gaseous Co(NH2)2Cl2 by ωB97M-V//ωB97X-D3(BJ) (remark: a ground state's spin is unsure) → energy of the quartet relative to the sextet 2.8 kJ/mol, energy of the doublet relative to the sextet 23.9 kJ/mol